## hydroxylated (101) face of α-cristobalite SiO₂ with 4.9 OH nm⁻² present as single silanols, band of the bend of OH bonded to Hf (mixed with the Hf-O stretch of OH bonded to Hf; torsion of OH bonded to Si; the lower in wavenumber of 2 such; one mode per cell) at the reacting site before the step O-HfCl(OH)2* + H2O → O-Hf(OH)3* + HCl (earlier: HfCl4 binds at O-H and loses Cl as HCl, then H2O replaces the grafted group's Cl with OH, releasing HCl (twice)), 1.6 nm² cell
DFT-PBEsol results
remark: not checked against measurements; rough, from few k-points
infrared intensity per cell, sum of the two in-plane polarizations: 100 km/mol